scalar-relativistic LDA run on isolated neutral Sr–Cs atom pair, b = 0 trajectory on the lowest electronic state found, as a function of relative translational energy (remark: not checked against measurements) finished: distance of closest approach (at 1 eV) = 2.957 Å, distance of closest approach (at 3 eV) = 2.447 Å, distance of closest approach (at 10 eV) = 2.014 Å, distance of closest approach (at 30 eV) = 1.656 Å, distance of closest approach (at 100 eV) = 1.286 Å, distance of closest approach (at 300 eV) = 0.973 Å
ωB97M-V/SMD//B3LYP-D4 run on H2O2-mediated Ge–O bond scission in the GeO2 model cluster GeCl(OH)2-OGeH3 in water without cleavage of the etchant's O–O bond, 3 extra explicit H2O, [etchant] = 1 M, associative pathway (remark: this method missed its lab check) finished: electronic energy of the reactant complex relative to the separated reactants = -47.2 kJ/mol, electronic energy of the first transition state relative to the separated reactants (Ge-O forms and H transfer) = -19.6 kJ/mol, electronic energy of the first intermediate relative to the separated reactants (adduct) = -28.4 kJ/mol, electronic energy of the second transition state relative to the separated reactants (H transfer) = -18.6 kJ/mol, electronic energy of the second intermediate relative to the separated reactants (adduct) = -33.8 kJ/mol, electronic energy of the third transition state relative to the separated reactants (Ge-O breaks) = -8.4 kJ/mol
r2SCAN-D4//ωB97X-D3(BJ) run on gas-phase dissociative electron attachment e⁻ + Ru(EtCp)Et(CO)2 → RuEt(CO)2 + EtCp⁻ (remark: not checked against measurements) finished: thermochemical threshold energy at 0 K = 2.02 eV
harmonic transition-state theory on rev-vdW-DF2 run on NbCl_ads + H_ads -> Nb_ads + HCl_ads on NbSi2(10-12) (Si-terminated) (remark: this method missed its lab check on barriers; the surface itself rearranges) finished: log10 of the backward rate constant in s⁻¹ (300 °C, per site at unit coverages) = 9.5
optB88-vdW//rev-vdW-DF2 run on c-CCHCHCHCHCH/W(110) (remark: the same calculation in rev-vdW-DF2 missed its lab check) finished: formation energy (against CH4(g) and H2(g)) = 4.64 eV
scalar-relativistic r2SCAN run on isolated neutral Si–Ni atom pair, classical trajectories on the repulsive branch of the lowest potential curve found, Ni impinging on stationary Si, laboratory impact energy (remark: not checked against measurements) finished: nuclear stopping cross section (at 309 eV) = 378 eV Å², nuclear stopping cross section (at 927 eV) = 701 eV Å², nuclear stopping cross section (at 3090 eV) = 1170 eV Å², nuclear stopping cross section (at 9270 eV) = 1620 eV Å²
PBE0-D3(BJ)//ωB97X-D3(BJ) run on gaseous TiI, name: titanium monoiodide (remark: not checked against measurements) finished: adiabatic ionization energy = 6.86 eV, adiabatic electron affinity = 1.11 eV
ωB97M-V/C-PCM//B3LYP-D4 run on aqueous cleavage of the B-O bond of [B(OH)3-OSiH3]⁻ (a cluster model of borosilicate glass) by HF with H3O⁺, 3 further explicit waters, etchant at 1 mol/L, its parts already together, dissociative path (remark: this method missed its lab check) finished: Gibbs energy of the reactant complex relative to the separated reactants (25 °C) = -60.8 kJ/mol, Gibbs energy of the first transition state relative to the separated reactants (B-O breaks, 25 °C) = -31.5 kJ/mol, Gibbs energy of the intermediate relative to the separated reactants (with the bond broken and nothing in its place, 25 °C) = -80.7 kJ/mol, Gibbs energy of the second transition state relative to the separated reactants (B-F forms and H transfer, 25 °C) = -43.2 kJ/mol, Gibbs energy of the product complex relative to the separated reactants (25 °C) = -76.6 kJ/mol
r2SCAN+rVV10 run on a free-standing (111) film of 3 cation layers cut from monoclinic (P21/c) Hf0.5Zr0.5O2, Hf and Zr in alternate planes, bare (remark: not checked against measurements) finished: surface energy (mean of both faces) = 1.6 J/m², energy relative to the bulk monoclinic (P21/c) phase = 825.1 meV per cation, magnitude of the difference between its faces' vacuum levels = 0.01 eV
r2SCAN+rVV10 on rev-vdW-DF2 geometries run on bare α-Al2O3(0001) slab, ordered monolayer of the phosphonic acid C12H11O3P (R-PO(OH)2 → RPO3H* + H*, R = biphenyl-4-yl, H* on a surface anion), grafting density 5.11 molecules/nm², 2 per simulation cell (remark: not checked against measurements; protons moved, so the layer isn't quite the equation's product; includes a rearrangement of the surface) finished: reaction energy per molecule (from the uncoated surface and the gas, negative if favourable) = -4.36 eV
ωB97M-V/SMD//B3LYP-D4 run on first transition state in the aqueous cleavage of the Si-N bond of Si(OH)3-NH2 (a cluster model of silicon nitride) by HF with HCl, 3 further explicit waters, etchant at 1 mol/L, its parts already together, associative path; at this point: Si-F forms and H transfer finished: Si-N Wiberg bond order (bond to the leaving group) = 0.50, intrinsic atomic orbital charge on the central Si = 1.91 e, intrinsic atomic orbital charge on the leaving N = -0.78 e, Si-F Wiberg bond order (forming bond) = 0.17
r2SCAN run on Sn substituting for Si at the Σ11 (113)[1-10] symmetric tilt grain boundary in fluorite CoSi2, most stable site, one solute atom per 0.94 nm² finished: shortest Sn-Co distance from the solute = 2.50 Å, shortest Sn-Si distance from the solute = 2.70 Å, Voronoi volume of the Sn solute = 16.6 Å³
rev-vdW-DF2 run on solid Y(C2H12B2N)3(thf) (C2H12B2N has SMILES [BH3-][N+]([BH3-])(C)C), molecular crystal, space group Pca21, 8 formula units per primitive cell (remark: this method missed its lab check on differences between like compounds; this functional's sublimation energies depend on the pseudopotentials) finished: static sublimation energy (no vibrations) = 141.7 kJ/mol, sublimation enthalpy at 298 K (estimated as the static energy minus 2RT) = 136.7 kJ/mol, energy to separate the crystal into unrelaxed molecules = 147.8 kJ/mol, energy change of a free molecule on relaxing from its shape in the crystal = -6.1 kJ/mol
r2SCAN run on Ti2N (space group P42/mnm), Ni on N's site (remark: not checked against measurements) finished: solution energy (against bulk Ni and N2) = 6.26 eV
CCSD(T)//ωB97X-D3(BJ) run on dissociative electron attachment to gas-phase ZrCl2(NH2) yielding Cl⁻ and ZrCl(NH2) (remark: not checked against measurements; a ground state's spin is unsure) finished: thermochemical threshold energy at 0 K = 1.94 eV
PBEsol run on interstitial O in a stack of monoclinic HfO2(010) between Mo(110) electrodes with 5.6 more O per nm², interface 1, 3.3 Å on the electrode side, density per area 9.4×10¹³ cm⁻² (remark: one site in one model; only its sign was checked against measurements) finished: shift of the electron barrier (positive if the effective work function rises) = 0.00 eV
r2SCAN+rVV10 run on perovskite SrZrO3 with 2 Sr replaced by Ba in a supercell of 8 formula units, one quasi-random supercell, stress: none, space group: P21/m, pseudocubic axes: a ≤ b ≤ c (remark: this method missed its lab check) finished: soft-mode frequency along a = 118 cm-1, soft-mode frequency along b = 125 cm-1, soft-mode frequency along c = 150 cm-1, soft-mode share of the ionic permittivity along a = 0.17, soft-mode share of the ionic permittivity along b = 0.12, soft-mode share of the ionic permittivity along c = 0.15
PBE0-D3(BJ) on r2SCAN+rVV10 geometries run on Si28B24N54C8H10 model of amorphous SiBCN with 8 at.% hydrogen, reaction Si-N + NH3 → Si-NH2 + H-N of one molecule with one Si-N bond, at the bond giving the lowest saddle point located (remark: barely checked against measurements; the glass is a bond-switching model; this glass's gap and easiest reactions may be those of defects; probably about 0.2 eV too low, to judge by coupled cluster on molecules) finished: activation barrier (from the molecule's lowest state beside the bond) = 0.64 eV
RPBE//rev-vdW-DF2 run on reaction HCl* + O* → OH* + Cl* on Si-terminated TaSi2(10-12) (remark: the surface itself rearranges) finished: activation barrier from the separately adsorbed reactants = 0.41 eV
PBEsol ΔSCF on r2SCAN+rVV10 geometries run on AlN(0001) slab with a mixed top termination of 75% Al–NH2 and 25% Al–NH3, surface N atom (bonded to 3 H and Al; accepting an H bond from N, donating an H bond to F, donating 2 H bonds to N; level with the adsorbate-free surface's top heavy atom) beside reacted HF (split into F (on Al) and H (on N)), adsorbed at an areal density of 1.00/nm² (remark: its lab check passed, but had no case like this; the slab has an unscreened polarization field; the slab's own field lowers the top's lines by roughly 0.55 eV against the substrate's; other products may be lower) finished: core-level N 1s binding energy (from the vacuum level of the adsorbate-free surface, calibrated to one measured line) = 403.96 eV, core-level N 1s binding-energy shift (relative to the substrate's own line) = 3.11 eV
BEEF-vdW on rev-vdW-DF2 geometries run on bare TiN(100), ordered monolayer of the thiol C12H10S (R-SH → RS* + ½ H2, R = biphenyl-4-yl), 3.2 molecules per nm², 2 per cell (remark: not checked against measurements) finished: reaction energy per molecule (from the uncoated surface and the gas, negative if favourable) = -1.52 eV, work function of the uncoated surface = 3.15 eV
LAK on r2SCAN geometries run on amorphous In-Zn oxide (In:Zn = 1:3), Zn atom (bonded to 4 O; 2.74 Å from the defect) at an O vacancy holding one H (charge +1; as H on metal; the missing O was bonded to 2 In and 2 Zn; nearest metals In at 2.1 Å, Zn at 2.2 Å, In at 2.5 Å, Zn at 2.7 Å and Zn at 2.7 Å) (remark: such values missed their lab check; a learned potential made the glass) finished: quadrupole coupling C_Q of ⁶⁷Zn = 35.1 MHz
CCSD(T)//ωB97X-D3(BJ) run on gas-phase electron-impact dissociative ionization InCl2(NH3) + e⁻ → Cl⁺ + InCl(NH3) + 2e⁻ (remark: not checked against measurements) finished: thermochemical threshold energy at 0 K = 15.14 eV
ωB97M-V//ωB97X-D3(BJ) run on gas-phase dissociation CoMe(CO)⁺ → CoMe⁺ + CO (remark: not checked against measurements) finished: dissociation energy at 0 K = 1.09 eV
HSE06 run on V_O with added F near the a-Al2O3/a-In3GaZn2O8 interface, a-Al2O3 side of interface 1, d = 5.2 Å (remark: one site in one model; shallow levels aren't counted) finished: stable charge across the gap of amorphous In3GaZn2O8 = 1 e
HSE06 on r2SCAN geometries run on a-In-Ga-O (cation ratio In:Ga = 3:1), In atom (bonded to 6 O; 3.60 Å from the defect) at interstitial H (charge +1; as a hydroxyl; nearest metals Ga at 2.5 Å, In at 2.7 Å, Ga at 2.9 Å, Ga at 3.2 Å and In at 3.2 Å) (remark: such values missed their lab check, which had only other elements; a learned potential made the glass) finished: quadrupole coupling C_Q of ¹¹⁵In = -177 MHz
rev-vdW-DF2 with spin-orbit coupling run on stack of α-In2Se3 (fourfold side down), α-In2Se3 (fourfold side up) and α-In2Se3 (fourfold side down) (bottom to top) in AbBcA CaBbC AbBcA stacking, sites labeled bottom to top, uppercase for anions and lowercase for cations (remark: not checked against measurements) finished: mean electrostatic potential at layer 2's atoms minus layer 1's (from the bottom) = 5.1 mV, mean electrostatic potential at layer 3's atoms minus layer 2's (from the bottom) = -14.9 mV
r2SCAN-D4//PBE0-D3(BJ) run on gas-phase reaction [BMe2(OiPr)]2 → 2 BMe2(OiPr) (remark: not checked against measurements; the dimer is a loose pair) finished: dissociation enthalpy at 298 K = 16.9 kJ/mol
PBE0-D3(BJ) on r2SCAN+rVV10 geometries run on densified form of amorphous SiO2, reaction Si-O + HF → Si-F + H-O of one molecule with one Si-O bond, one typical bond, r = 1.63 Å, θ(Si–O–Si) = 131°, nearest neighbors of attacked Si: 4 O, of leaving O: 2 Si (remark: barely checked against measurements; the glass is a bond-switching model; probably about 0.2 eV too low, to judge by coupled cluster on molecules; the highest of 2 saddles) finished: transition-state energy (relative to the free gas and the empty glass) = 1.22 eV, activation barrier (from the molecule's lowest state beside the bond) = 1.45 eV
r2SCAN+rVV10 run on layered Sr-doped Pca2₁ ZrO2, Sr on 6.25% of cation sites filling adjacent cation planes ⊥ b in turn, with compensating vacancies on 3.12% of O sites, relaxed lattice, Zr30Sr2O62 simulation cell (remark: not checked against measurements) finished: Hill bulk modulus = 193 GPa, Hill shear modulus = 93 GPa
ωB97M-V//r2SCAN+rVV10 run on bare monoclinic HfO2(-111), ligand transfer O* + CF4 → O-CF3* + F*, which hands F to a top Hf atom (originally bonded to 6 O), 1.31 nm² cell (remark: not checked against measurements) finished: adsorption energy before reaction (negative if bound) = -0.42 eV, reaction energy (from the separated reactants to the product) = -2.24 eV
r2SCAN ΔSCF run on Si (silicon), defect pair of aluminum at a substitutional site and platinum at a substitutional site, charge -1, atom: Si with 3 Si at 2.31 to 2.36 Å and 1 Pt at 2.33 Å, 2.3 Å from the defect (remark: such values missed their lab check; the ground state's spin is unsure; one k-point can split like atoms by about 0.3 eV; the frozen core may make Si's shifts 10 to 20% too large) finished: core-level Si 2p binding-energy shift (relative to the perfect crystal) = -0.88 eV, initial-state part of the Si 2p shift (relative to the perfect crystal) = -0.84 eV, final-state (screening) part of the Si 2p shift (relative to the perfect crystal) = -0.04 eV